DFT results

DFT-r2SCAN predicts that SrMg2Si2O7 (No. 63) has a net magnetic moment μ of 0.00 μB per atom.